formula; space group; theory; formation energy per atom [eV per atom]; measured
Ba3In4O9; No. 155; r2SCAN0; -2.24; -
Cu3GeSe4; No. 121; r2SCAN+rVV10; -0.30; -
SrAg4Sb2; No. 166; r2SCAN+rVV10; -0.36; -
BiSbTe2S; No. 160; HSE06+D3; -0.25; -
ThMnAl; Imma; r²SCAN; -0.30; -
Ti2O3; C2/c; r2SCAN+U; -3.13; Ti2O3 (trigonal, R-3c): formation enthalpy = -1521 kJ/mol (298 K)
Ti3CBi; Cmcm; r2SCAN+rVV10; -0.61; -
Hf4Zr4N5; No. 25; r²SCAN; -1.50; -
ScBr2Cl; No. 12; HSE06+D3; -2.08; -
Gd2Mn2Si2C; No. 12; r²SCAN; -0.60; -
ZrIr; No. 63; r²SCAN; -0.99; -
Sc4P3Se; No. 65; r²SCAN; -1.79; -